Crystal & Case & Method & Remark & ε$_∞$ along a & ion-clamped dielectric constant along b & Clamped-ion dielectric constant in the c direction \\
\hline
perovskite superlattice with BaTiO$_3$ and BaZrO$_3$ layered parallel to the (110) plane & alternating 1 and 1 cation layers, zero stress, space group P4mm, pseudocubic axes with a ≤ b & PBEsol on r2SCAN+rVV10 geometries & this method missed its lab check & 5.48 & 5.48 & 5.07 \\
rutile TiO2 with 2 In for Ti and 2 interstitial H in 8 formula units & lowest arrangement found, stress-free, space group Pm, the ideal rutile cell's axes a ≤ b & DFT-LDA & the same calculation in PBEsol on the r2SCAN+rVV10 structure missed its lab check & 6.12 & 6.41 & 6.66 \\
(Al, Mo) co-doped rutile TiO$_2$ with 2 Al and 1 Mo on Ti sites in 8 formula units & lowest-energy configuration in the search, zero-stress geometry, symmetry C2, a ≤ b along the parent rutile axes & GGA-PBEsol & the same calculation in PBEsol on the r2SCAN+rVV10 structure missed its lab check; functionals give different space groups & 6.27 & 6.27 & 7.12 \\
anatase TiO2 with 3 B for Ti and 1 interstitial B in 12 formula units & lowest arrangement found, stress-free, space group P1, the ideal anatase cell's axes a ≤ b & PBEsol on r2SCAN+rVV10 geometries & this method missed its lab check & 5.40 & 5.23 & 4.94 \\
perovskite-structured KNbO$_3$ & (110) film, +2% biaxial epitaxial strain, Cm phase, a$_{pc}$ ≤ b$_{pc}$ & PBEsol on r2SCAN+rVV10 geometries & this method missed its lab check; functionals give different space groups; one mode may be slightly unstable & 5.39 & 5.39 & 4.99 \\
perovskite NaTaO3 & (110) film at 0% biaxial strain, space group P-1, pseudocubic axes a ≤ b & DFT-LDA & the same calculation in PBEsol on the r2SCAN+rVV10 structure missed its lab check & 5.29 & 5.31 & 5.29 \\
In-doped BaTiO$_3$ perovskite with 1 In on Ti sites and 1 interstitial hydrogen per 8 f.u. & zero-stress geometry in P1, lowest-energy atomic arrangement found, axes chosen so that a$_{pc}$ ≤ b$_{pc}$ ≤ c$_{pc}$ & PBEsol on r2SCAN+rVV10 geometries & this method missed its lab check & 5.62 & 5.45 & 5.33 \\
Nb-substituted BaZrO$_3$ perovskite (2 Nb replacing Zr, 1 Ba vacancy, 8-f.u. cell) & lowest-energy config. found, stress = 0, SG R-3m, pseudocubic a ≤ b ≤ c & DFT-LDA & the same calculation in PBEsol on the r2SCAN+rVV10 structure missed its lab check & 5.10 & 5.10 & 5.10 \\